First-principles data

Compound	Space group	Theory	Result
ordered VSe$_{0.5}$S$_{0.5}$	Pmc2$_{1}$, #26	r²SCAN	mean distance from Se to its 6 nearest neighbours 2.529 Å
SnMg3STeSe2	Cm	HSE06	mean distance from Se to its 6 nearest neighbours 2.853 Å; mean distance from Te to its 6 nearest neighbours 2.979 Å
La4PdPSe2	P2/m	r²SCAN	mean distance from Se to its 6 nearest neighbours 3.097 Å
Zr8Se3S	Imm2	r²SCAN	mean distance from Se to its 6 nearest neighbours 2.759 Å